When Sc₂In₂BN₅ (R3m) (at 20 GPa) is calculated with DFT (PBEsol), the cell volume per atom is 9.8 Å³/atom.
In experiments on unstrained AgAlSe2 (chalcopyrite, I-42d), the refractive index is 2.47. We ran DFT (PBEsol) on silver aluminum diselenide (P4̄m2) (+1.5% biaxial strain in the (001) plane) and found that its strong-absorption edge at α = 10 × 10⁴ cm⁻¹ is 2.463 eV, its reflectivity at 589 nm is 25.07 %, its real refractive index (589 nm) is 2.945, its k at 589 nm is 0.398, its real refractive index (193 nm) is 2.153 and its k at 193 nm is 2.067.
When Sn₄PbSe₅ (I4/m) (+2.4% uniaxial strain along [100]) is calculated with PET-MAD-S 1.6 (machine-learned potential), the ΔE vs. the undeformed cell is 3.500 meV per atom and the uniaxial stress (tension positive) is 1.688 GPa.
We ran optB86b-vdW on CrMo₃C₂N₂ (P6̄m2) and found that its density of electronic states g(E) within roughly 0.2 eV on either side of the Fermi level is 0.384 states/eV per atom.